crystal & space group & functional & result \\
\hline
Ca4CuAu3Ga2 & Cm & PET-OMat-S (machine-learned potential) & atomic volume 23 Å³ per atom \\
Al₃NiCa₃Si₂ & P-62m, hexagonal & MACE-MPA-0 (machine-learned potential) & K0 70 GPa \\
Ru₂ZrGe & Fm-3m, cubic & PBEsol & Voigt-Reuss-Hill Poisson ratio ν_VRH 0.306; polycrystalline longitudinal sound velocity 6.002 km/s; vt (polycrystal) 3.175 km/s; Debye temperature from elastic constants 428.5 K \\
Na2MgSiSe4 & I-42m & N12 & elastic constant C13 13.42 GPa; elastic constant C33 89.85 GPa; elastic constant C44 12.44 GPa; Voigt-Reuss-Hill Poisson ratio ν_VRH 0.293; polycrystalline longitudinal sound velocity 3.543 km/s; vt (polycrystal) 1.918 km/s \\